orthorhombic GaAl in Cmc21, no. 36 was studied in DFT-r2SCAN, where its D_calc equals 4.13 g/cm^3, its decomposition energy (negative if stable) equals 53 meV atom⁻¹ and its total density of states (TDOS) at EF equals 0.15 per eV per atom.

BaLaPt2 in P21/m was studied in DFT-r2SCAN, where its volume per atom equals 27.5 Å³/atom.